Simulation summary

Calculations on LaNa4CsO4 (P-3m1) with r²SCAN yield a total magnetic moment per atom of 0.00 μB per atom. With r²SCAN, we obtain for ZrO2: monoclinic ZrO2 with 2 C and 1 Y added, and 1 Zr removed, in charge state −1, structure 0c5823 an energy relative to the initial configuration of -4.16 eV.